| Crystal | Space group | Case | Theory | Result |
|---|---|---|---|---|
| CaPdF₆ | Fm3̄m | - | HSE12s | bulk modulus K 62 GPa |
| beta1-Cu₃Al | - | +0.75% uniaxial strain along [111] | BLYP | DOS within ~0.2 eV of E_F 0.271 states/eV per atom; Fermi-surface average of v_F 12.01 10⁵ m/s; E(ε) − E(0) 0.582 meV atom⁻¹; uniaxial stress (+ tensile, − compressive) 1.814 GPa |
| ZrZn5 | Cmmm | - | r2SCAN+SOC | ΔE_f -0.2 eV atom⁻¹ |
| MgAgAl₄ | C2/m | - | mBEEF | cell volume per atom 17 Å³/atom |
| ordered Cs₀.₅Rb₀.₅LiSe | P4mm | - | mBEEF | average electron effective mass 0.34 mₑ |
| V₂AuC | R3̄m | - | GGA-PBEsol | ΔE_f -0.5 eV atom⁻¹ |
| MnCo2Al | Fm-3m | +1.6% biaxial strain in the (001) plane, other dimensions held | GGA-PBEsol | DOS within ~0.2 eV of E_F 0.571 states/eV per atom; Fermi-surface average of v_F 1.591 10⁵ m/s; spin polarisation near the Fermi level 76.99 %; maximum local spin moment 2.642 μ_B; E(ε) − E(0) 8.059 meV atom⁻¹; half-trace of the in-plane stress tensor (compression negative) 6.917 GPa |
| Ga₂Al₃O₈ | C2/m | -1% biaxial strain in the (010) plane | r²SCAN | distance from Al to its farthest first-shell neighbor 1.954 angstrom; strain along the (010) plane normal 0.651 % |